Compound; Case; Theory; Remark; Combined contribution of all aluminum atoms to the net spin magnetisation [electrons]; Combined contribution of all magnesium atoms to the net spin magnetisation [electrons]; Combined contribution of all nitrogen atoms to the net spin magnetisation [electrons]; Combined contribution of all zinc atoms to the net spin magnetisation [electrons]
AlN (aluminum nitride); substitutional Mg impurity at the Al site adjacent to a substitutional Zn impurity at the Al site, charge +1, spin 3/2, about C1 symmetry; r2SCAN on HSE06 geometries; the ground state is unsure; 0.00; 0.04; 2.85; 0.12